| Crystal | Space group | Case | Functional | Remark | Result | measured |
|---|---|---|---|---|---|---|
| TiZrN2 | Cm | - | DFT (LDA) | - | electronic density of states near the Fermi level (within about 0.4 eV) 0.395 states/eV per atom | - |
| Zn2Au2Ba3P4 | P-3m1 | - | DFT (LDA) | - | electronic density of states near the Fermi level (within about 0.4 eV) 0.157 states/eV per atom | - |
| BaAgNiAl5 | C2/c | - | DFT-PBEsol | - | electronic density of states near the Fermi level (within about 0.4 eV) 0.324 states/eV per atom; total energy with respect to the Imm2-ordered phase -7.707 meV per atom | - |
| Co16MoFe | C2/m | - | r2SCAN+rVV10 | - | electronic density of states near the Fermi level (within about 0.4 eV) 0.852 states/eV per atom; spin polarization ratio near the Fermi energy -46.19 %; highest spin magnetic moment among all atomic sites 2.992 Bohr magnetons | - |
| spinel iron orthotitanate | Fd-3m | - | WC | - | electronic density of states near the Fermi level (within about 0.4 eV) 0.488 states/eV per atom; spin polarization ratio near the Fermi energy -99.73 %; highest spin magnetic moment among all atomic sites 3.478 Bohr magnetons | Fe2TiO4 (phase not stated): ordered moment = 4.2 μB (for Fe, 4.2 K) |
| GaSn4S8 | F-43m | - | MS0 | - | electronic density of states near the Fermi level (within about 0.4 eV) 0.481 states/eV per atom | - |
| Ir7CoZn4 | C2 | - | WC | - | electronic density of states near the Fermi level (within about 0.4 eV) 0.955 states/eV per atom; spin polarization ratio near the Fermi energy 0.07 %; highest spin magnetic moment among all atomic sites 1.446 Bohr magnetons | - |
| PdUSb2 | P4/nmm | under biaxial strain of +3% in the (001) plane, other dimensions fixed | hybrid DFT (HSE06) | doubtful: the cells may be in different spin or electronic states, so their differences needn't come from the stated change | electronic density of states near the Fermi level (within about 0.4 eV) 0.478 states/eV per atom; highest spin magnetic moment among all atomic sites 2.477 Bohr magnetons | - |
| SnZr4Se6Te4 | P3m1 | - | r2SCAN+rVV10 | - | electronic density of states near the Fermi level (within about 0.4 eV) 0.189 states/eV per atom | - |
| BaV5O8 | P4/m | on the lattice of BaNb5O8 | DFT (LDA) | - | electronic density of states near the Fermi level (within about 0.4 eV) 0.377 states/eV per atom | - |
| NbTaS4 | P-3m1 | under biaxial strain of -1% in the (0001) plane | DFT (LDA) | - | electronic density of states near the Fermi level (within about 0.4 eV) 0.670 states/eV per atom | - |
| Pd9Fe7 | I4/mmm | under biaxial strain of +1% in the (110) plane | hybrid DFT (HSE06) | not the ground state | electronic density of states near the Fermi level (within about 0.4 eV) 0.198 states/eV per atom; spin polarization ratio near the Fermi energy 8.71 %; highest spin magnetic moment among all atomic sites 3.558 Bohr magnetons | - |
| Cu3Au-type InNi3 | - | alternating spin-up and spin-down (111) planes | DFT-PBEsol | - | electronic density of states near the Fermi level (within about 0.4 eV) 1.305 states/eV per atom; highest spin magnetic moment among all atomic sites 0.000 Bohr magnetons; ΔE relative to the ferromagnetic (FM) start 5.89 meV per Ni atom | - |
| Pd8Zn2P | C2/m | - | BEEF-vdW | - | electronic density of states near the Fermi level (within about 0.4 eV) 0.440 states/eV per atom | - |
| Al5Ga3N7P | P3m1 | - | OFR2 | - | electronic density of states near the Fermi level (within about 0.4 eV) 0.056 states/eV per atom | - |
| MoNbZr2S8 | Imm2 | - | r2SCAN+D3(BJ)-ATM | - | electronic density of states near the Fermi level (within about 0.4 eV) 0.282 states/eV per atom | - |
| La4AsS7 | P-4m2 | - | DFT-PBEsol | - | electronic density of states near the Fermi level (within about 0.4 eV) 0.183 states/eV per atom | - |
| Ni2PtMnN | P4/mmm | magnetic moments in a 120° spiral | DFT-PBEsol | - | electronic density of states near the Fermi level (within about 0.4 eV) 0.946 states/eV per atom; highest spin magnetic moment among all atomic sites 3.024 Bohr magnetons; relative total energy (ferromagnetic start = 0) -52.78 meV per Mn atom | - |
| Fe9O10 | P-1 | - | DFT (r2SCAN) | not the ground state | electronic density of states near the Fermi level (within about 0.4 eV) 0.307 states/eV per atom; spin polarization ratio near the Fermi energy -99.95 %; highest spin magnetic moment among all atomic sites 3.752 Bohr magnetons | - |
| Al10WTa | P312 | - | optB86b-vdW+SOC | - | electronic density of states near the Fermi level (within about 0.4 eV) 0.366 states/eV per atom | - |
| NiCa2O3F | P4/nmm | - | DFT (r2SCAN) | - | electronic density of states near the Fermi level (within about 0.4 eV) 0.171 states/eV per atom; spin polarization ratio near the Fermi energy 63.14 %; isotropic shear modulus μ (Hill approximation) 54.18 GPa; E_VRH 142.9 GPa; C11 221.1 GPa; C12 86.79 GPa | - |
| RuTiSi | Pnma | [010] axis strained by +2%, remaining dimensions unchanged | DFT-PBEsol | doubtful: the average over energy may be far from the value at the Fermi level itself, and can even change the other way | electronic density of states near the Fermi level (within about 0.4 eV) 0.576 states/eV per atom | - |
| PtRu | Pmma | - | hybrid DFT (HSE06) | - | electronic density of states near the Fermi level (within about 0.4 eV) 1.073 states/eV per atom | - |
| Al4MnLa | Pmma | - | DFT-PBEsol | - | electronic density of states near the Fermi level (within about 0.4 eV) 0.557 states/eV per atom; spin polarization ratio near the Fermi energy -48.53 %; highest spin magnetic moment among all atomic sites 1.590 Bohr magnetons | - |